First-principles data

interstitial H near the interface of HfO2/SiO2 on Si(001) (1.3 Å into the amorphous SiO2 from interface 1, the upper (001) face of Si against SiO2, bonded to 1 Si at charge +1, bonded to 1 Si at charge -1) was studied in DFT-r2SCAN (remark: one site in one model; its rebonding leaves an atom further out short of a bond; not converged with the cell's size; the same calculation in HSE06 missed its lab check), where its thermodynamic charge-state transition energy (+1/-1) from the top of the silicon valence band equals 0.07 eV.

interstitial O near the interface of Hf0.5Zr0.5O2/SiO2 on Si(001) (1.9 Å into the amorphous Hf0.5Zr0.5O2 from interface 3, the second interface of SiO2 with Hf0.5Zr0.5O2, bonded to 1 Hf + 1 O + 1 Zr at charge 0, bonded to 1 Hf + 1 Zr at charge -2) was studied in HISS (remark: one site in one model; one charge is only metastable; includes a wider rearrangement of the stack; the defect moves or rebonds away from this site; not converged with the cell's size; its depth differs with its charge; the same calculation in HSE06 missed its lab check), where its thermodynamic charge-state transition energy (0/-2) from the top of the silicon valence band equals -1.53 eV.

Within HISS, missing N atom near the interface of a Si<sub>3</sub>N<sub>4</sub> film on Si(001) (within non-crystalline Si<sub>3</sub>N<sub>4</sub>, 2.1 Å from interface no. 1) (remark: one site in one model; one charge is only metastable; the same calculation in HSE06 missed its lab check) is found to have a thermodynamic charge-state transition energy (0/-1) from the top of the silicon valence band of 1.70 eV.

Within TASK, the near-interfacial Se_Si defect with H incorporated in SiO<sub>2</sub>-on-Si(001) (located in Si, interface 1 at a distance of 3.7 Å) (remark: one site in one model; one charge is only metastable; the same calculation in HSE06 missed its lab check) is found to have a thermodynamic charge-state transition energy (+1/0) from the top of the silicon valence band of 1.02 eV and a thermodynamic charge-state transition energy (0/-1) from the top of the silicon valence band of 1.08 eV.

Within DFT-HSE06, the near-interfacial N_Si defect with H incorporated in Si<sub>4</sub>O<sub>5</sub>N<sub>2</sub>-on-Si(001) (located in Si, interface 1 at a distance of 2.1 Å) (remark: one site in one model; one charge is only metastable; the passivant doesn't stay bonded at the defect; the defect moves or rebonds away from this site; includes a wider rearrangement of the stack; its rebonding leaves an atom further out short of a bond; its depth differs with its charge; this method missed its lab check) is found to have a thermodynamic charge-state transition energy (0/-1) from the top of the silicon valence band of 2.50 eV.

a silicon monovacancy near the interface of Al<sub>2</sub>O<sub>3</sub> with the (001) face of silicon (4.6 Å into the Si from interface 2, the lower (001) face of Si against Al2O3, at a site bonded to 4 Si) was studied in DFT-HSE06 (remark: one site in one model; a nearby site is lower; a lower state of another sort isn't counted; not converged with the cell's size; this method missed its lab check), where its thermodynamic charge-state transition energy (-1/-2) from the top of the silicon valence band equals 0.86 eV, its E<sub>c</sub> − E(-1/-2), Si equals 0.27 eV, its -1/-2 trap level above the valence band edge of amorphous Al<sub>2</sub>O<sub>3</sub> equals 4.27 eV and its trap level (-1/-2) below E<sub>C</sub> of a-Al<sub>2</sub>O<sub>3</sub> equals 1.17 eV.